Simulation summary

According to r2SCAN+rVV10, a surface Si atom (bonded to 3 Ge, and to F of the adsorbate; 2.7 Å below the adsorbate-free surface's top heavy atom) beside reacted ClF3 (split into Cl (on Si) and 3 × F (on Si)) on Si0.5Ge0.5(100), with OH on each dimer's Si and H on its Ge, on alternate sides of the row (coverage 0.82 per nm²) (remark: one random arrangement of the alloy; other products may be lower) has a shortest Si–Ge bond length of 2.37 Å, a largest bonded Si–Ge distance of 2.44 Å and a Si–F(ads) bond length of 1.61 Å.